DFT results

1. S1 Sb2 Se1 Te1 (space group C2/m), free-standing 2D crystal, 2 layers: HISS theoretical lowest direct band-gap energy E$_{dir}$ 0.700 eV
2. Hf2 Se6 Sn1 (space group C2/m), free-standing 2D crystal, 1 layer: rVV10 theoretical lowest direct band-gap energy E$_{dir}$ 0.851 eV